Simulation summary

Crystal	Symmetry	System	Functional	Remark	Result
amorphous 2:1:2 indium-gallium-zinc oxide	-	Zn atom (bonded to 4 O; 2.43 Å from the defect) at interstitial H (charge -1; as a hydroxyl; nearest metals Zn at 2.4 Å, Zn at 2.5 Å, In at 2.7 Å, In at 2.9 Å and In at 3.0 Å)	DFT (r2SCAN)	not checked against measurements; a learned potential made the glass; it may ionize in a larger cell; metals trap two of the electrons, and in HSE06 such forms are almost never as stable as charge +1; includes a lasting rearrangement of the glass; without the cell's charged background, about 0.2 eV higher per unit of positive charge; with the core hole its sign may differ	Zn 1s binding energy shift in the initial-state approximation, relative to the Zn mean in the pristine film -0.09 eV; Zn 1s binding energy shift in the initial-state approximation, relative to the same atom without the defect 0.06 eV
tetragonal (P42/nmc) HfO2 with Sc on 6.25% of the cation sites and compensating vacancies on 1.56% of the O sites	-	clamped to the polar phase's (001) plane at -1% biaxial strain, in its own lowest orientation, one quasi-random Hf30Sc2O63 cell	r2SCAN+rVV10	-	average bond length l_av of Sc 2.158 Å
amorphous In-Ga-Zn oxide (In:Ga:Zn = 2:3:1)	-	O atom (bonded to 2 Ga and 1 Zn at 1.81 to 1.93 Å), defect-free, quenched sample 7	r2SCAN with semicore states	such values missed their lab check; a learned potential made the glass	electric quadrupole coupling constant C_Q of the O-17 nucleus 4.60 MHz
HfO2	Pca21	Si on Hf's site next to interstitial H, charge 0, spin 1/2, about C1 symmetry, nucleus: O with 1 H at 1.00 Å and 3 Hf at 2.16 to 2.26 Å, 2.8 Å from the atom with the most spin	PBEsol on HSE06 geometries	this charge is never the stable one; the electron may be partly the host's own	¹⁷O hyperfine coupling (A_xx + A_yy + A_zz)/3 -60.8 MHz; anisotropic part b of the ¹⁷O hyperfine interaction (A∥ = a_iso + 2b) -14.3 MHz; ¹⁷O NQCC -4.99 MHz; N↑ − N↓ in the atom's Voronoi cell 0.081 electrons
hexagonal gallium mononitride	-	interstitial Fe, charge state +2, 4 unpaired electrons	HSE06 (partly with r2SCAN force constants) + T-matrix	not checked against measurements; the defect's scattering is probably a little low; a charged defect's resonance can depend on the cell's size; leaves out scattering by the defect's spin or reorientation; the force constants are rough	lowest resonant phonon-scattering frequency, sharp or broad, from the scattering phase shifts 2.6 THz
cubic Y2O3	Ia-3	N on O's site next to N on O's site, charge +2, spin 1, about C2 symmetry, nucleus: N with 1 N at 1.27 Å and 3 Y at 2.36 to 2.58 Å, part of the defect and with the most spin, mean of 2 alike	hybrid DFT (HSE06)	-	l = 1 component of the spin population in the atom's PAW sphere 0.522 electrons
Nb3Al	Pm-3n	randomly placed Al vacancies, 6.2 per 100 lattice sites, or 25% of the Al sites	DFT-PBEsol	the lattice partly rebuilt itself on relaxing; not fully relaxed	g(E_F), electronic density of states per atom at the Fermi level 1.1 states/(eV atom)
2H-tungsten(IV) selenide	-	interstitial Mo	hybrid DFT (HSE06)	a lower state may be missing; this method missed its lab check on levels	E_ZPL (electron capture, initial charge +2) 1.04 eV; relaxation energy E_rel (electron capture, initial charge +2) 0.07 eV; luminescence peak if a centre of charge +2 captures an electron radiatively 0.97 eV; photoluminescence linewidth at 300 K for recombination of a conduction-band electron with the defect in charge state +2 0.14 eV